Computed values

Task: estimate the perturbation theory for the dielectric response (r2SCAN) result for KSH (P21/m).
Answer: high-frequency relative permittivity used in polaron modelling 2.75

Q: What does perturbation theory for the dielectric response (r2SCAN) give for trigonal K2SeO3 (P-3)?
A: The high-frequency relative permittivity used in polaron modelling is 2.55.

Q: What does r²SCAN give for tetragonal ZnSr2N2 (I4/mmm)?
A: The high-frequency relative permittivity used in polaron modelling is 5.62, the ε_static (polaron model input) is 15.4 and the mean longitudinal optical phonon energy ħω_LO is 46 meV.

Task: estimate the perturbation theory for the dielectric response (r2SCAN) result for tetragonal CuPN2 (I-42d).
Answer: high-frequency relative permittivity used in polaron modelling 6.09

Q: What does perturbation theory for the dielectric response (r2SCAN) give for monoclinic barium disulfide (C2/c)?
A: The high-frequency relative permittivity used in polaron modelling is 4.71.